Calculated properties

* clean (110) surface of RuAl, N atom (in H4NSi3; bonded to 3 Si) of reacted trisilylamine (split into H4NSi3 (on Al and Ru) and 5 × H (on Ru)), adsorbed at an areal density of 1.00/nm²: RPBE ΔSCF on r²SCAN+rVV10 geometries (remark: its lab check passed, but had no case like this; other products may be lower) N 1s XPS peak position on a Fermi-referenced binding-energy scale calibrated with one measured line 396.33 eV
* α-cristobalite SiO2(101) surface with 4.9 single silanol groups per nm², N atom (in AlClH2N; bonded to 2 H and Al; accepting an H bond from O) of the adsorbed product of the step O-AlCl2* + NH3 → O-AlCl(NH2)* + HCl (earlier: AlCl3 monomer binds at O-H and loses Cl as HCl), adsorbed at an areal density of 0.61/nm²: HSE06 ΔSCF on r²SCAN+rVV10 geometries (remark: its lab check passed, but had no case like this; the product may have lower forms) N 1s BE (vs. E_vac of the adsorbate-free surface, one-point calibration to experiment) 404.26 eV
* β-Si3N4(0001) termination carrying 6.0 NH2 + 6.0 NH per nm², surface N atom (bonded to 2 Si, and to Ga of the adsorbate; 1.4 Å below the adsorbate-free surface's top heavy atom) beside the adsorbed product of the step N-GaMe2* + NH3 → N-GaMe(NH2)* + CH4 (earlier: GaMe3 binds at N-H and loses Me as CH4), adsorbed at an areal density of 0.67/nm²: r²SCAN ΔSCF on r²SCAN+rVV10 geometries (remark: its lab check passed, but had no case like this; the product may have lower forms) N 1s BE (vs. E_vac of the adsorbate-free surface, one-point calibration to experiment) 400.14 eV, EB(N 1s) − EB(substrate N 1s) -0.28 eV, initial-state contribution to the N 1s core-level shift relative to the substrate peak -0.16 eV, final-state term of ΔEB(N 1s) relative to the substrate peak -0.12 eV
* amorphous HfO2 layer between (001)-oriented TiN electrodes with an additional 5.2 oxygen atoms per square nanometre, N atom (bonded to 5 Ti at 2.06 to 2.10 Å; 3.0 Å from the defect's centre; 4.3 Å into the electrode from the electrode's outer plane) at an N vacancy (4.3 Å into the electrode from the electrode's outer plane) in a stack: LAK ΔSCF on r²SCAN geometries (remark: atoms' shifts narrowly missed their lab check; one small model of the interface; the stack has a lower, rebuilt form; includes a wider rearrangement of the stack) Fermi-level-referenced N 1s binding energy (calibrated with one measured line) 396.58 eV, EB(N 1s) − mean EB(N 1s, defect-free electrode interior) -0.66 eV
* uncovered (110) face of molybdenum, N atom (in C2H6N; bonded to 2 C, and to 2 Mo of the surface) of reacted Mo(NtBu)2(NMe2)2 (split into C10H24MoN3 (on Mo) and C2H6N (on Mo)), adsorbed at an areal density of 0.65/nm²: RPBE ΔSCF on r²SCAN+rVV10 geometries (remark: its lab check passed, but had no case like this; other products may be lower) N 1s XPS peak position on a Fermi-referenced binding-energy scale calibrated with one measured line 398.50 eV
* clean m-HfO2(-111), N atom (bonded to H and 2 Si, and to Hf of the surface) of intact adsorbed SiMe3(NHSiMe3), adsorbed at an areal density of 0.76/nm²: PBEsol ΔSCF on r²SCAN+rVV10 geometries (remark: its lab check passed, but had no case like this; at best metastable, as a reacted form is lower) N 1s BE (vs. E_vac of the adsorbate-free surface, one-point calibration to experiment) 403.76 eV
* bare Ru(0001), N atom (bonded to 2 C, and to Ru of the surface) of intact adsorbed 1,2,4-triazole, coverage 0.99 per nm²: r²SCAN ΔSCF on r²SCAN+rVV10 geometries (remark: its lab check passed, but had no case like this) N 1s XPS peak position on a Fermi-referenced binding-energy scale calibrated with one measured line 398.40 eV
* GaN(10-10), with one F on each top Ga and one H on each top N, surface N atom (bonded to 4 Ga; 2.5 Å below the surface's top heavy atom; one of 6 alike): HSE06 ΔSCF on r²SCAN+rVV10 geometries (remark: its lab check passed, but had no case like this) N 1s photoelectron peak position on a vacuum-referenced binding-energy scale calibrated with one experimental line 404.05 eV, EB(N 1s) − EB(substrate N 1s) 0.17 eV
* bare AlN(10-10), surface N atom (bonded to 4 Al; 0.1 Å below the adsorbate-free surface's top heavy atom) beside reacted NF3 (split into N (on N) and 3 × F (on Al)), coverage 1.08 per nm²: HSE06 ΔSCF on r²SCAN+rVV10 geometries (remark: its lab check passed, but had no case like this; other products may be lower) N 1s BE (vs. E_vac of the adsorbate-free surface, one-point calibration to experiment) 400.75 eV, EB(N 1s) − EB(substrate N 1s) -0.37 eV
* clean m-ZrO2(-111), N atom (in C6H18N3Zr; bonded to 2 C and Zr, and to Zr of the surface; N-C 1.46 to 1.47 Å, N-Zr 2.22 Å, N-surface Zr 2.37 Å) of reacted Zr(NMe2)4 (split into C6H18N3Zr (on O and Zr) and C2H6N (on Zr)), adsorbed at an areal density of 0.75/nm²: r²SCAN ΔSCF on r²SCAN+rVV10 geometries (remark: its lab check passed, but had no case like this; other products may be lower) N 1s BE (vs. E_vac of the adsorbate-free surface, one-point calibration to experiment) 402.83 eV
* pristine (0001) facet of α-phase Al2O3, N atom (in C9H24HfN3; bonded to 2 C and Hf) of the adsorbed product of the step Hf(NEtMe)4 → Hf(NEtMe)3* + NEtMe*, adsorbed at an areal density of 0.73/nm²: HSE06 ΔSCF on r²SCAN+rVV10 geometries (remark: its lab check passed, but had no case like this; the product may have lower forms) N 1s BE (vs. E_vac of the adsorbate-free surface, one-point calibration to experiment) 402.65 eV